DFT results

formula  symmetry  functional  volume [Å3/atom]
C2HfSi  P3m1  PBE  13.2